compound, symmetry, system, method, result
GaLiPdBa, R3m, -, HSE06 hybrid DFT, density of states within about 0.2 eV of the Fermi level 0.657 states/eV per atom; mean Fermi velocity 3.863 10⁵ m/s; shear modulus (Hill average) 12.77 GPa; Young's modulus (Hill average) 34.60 GPa; elastic constant C11 77.94 GPa; elastic constant C12 44.35 GPa
PtTe5, P2/m, +3.38% shear strain between [010] and [100], HSEsol, density of states within about 0.2 eV of the Fermi level 0.140 states/eV per atom; energy relative to the unstrained cell 3.948 meV/atom; shear stress 1.406 GPa
SbRh3, Pm-3m, -2.4% biaxial strain in the (001) plane, PBEsol+SOC, "density of states within about 0.2 eV of the Fermi level 0.582 states/eV per atom; mean Fermi velocity 3.348 10⁵ m/s; energy relative to the unstrained cell 19.28 meV/atom; mean in-plane stress, positive in tension -8.924 GPa"
AlB3P2Bi2, Cmm2, -, r2SCAN meta-GGA, density of states within about 0.2 eV of the Fermi level 0.297 states/eV per atom
MoW2Ti2Ta, Amm2, -, r2SCAN+SOC, density of states within about 0.2 eV of the Fermi level 0.985 states/eV per atom
Nb5Pd, Cmmm, +1% biaxial strain in the (010) plane, r2SCAN+D3(BJ), "density of states within about 0.2 eV of the Fermi level 0.813 states/eV per atom; energy relative to the unstrained cell 2.765 meV/atom; mean in-plane stress, positive in tension 2.610 GPa"
CrVB2, Amm2, at 10 GPa, HSE06 hybrid DFT, density of states within about 0.2 eV of the Fermi level 0.340 states/eV per atom; mean Fermi velocity 5.084 10⁵ m/s
ZnAu2Sc2In3, P-4m2, -, r2SCAN+SOC, density of states within about 0.2 eV of the Fermi level 0.395 states/eV per atom